DFT results

GGA-PBE gives Al$_{2}$InSb$_{3}$(010) surface in Imm2 (20.2 Å slab) a theoretical band gap of 0.64 eV.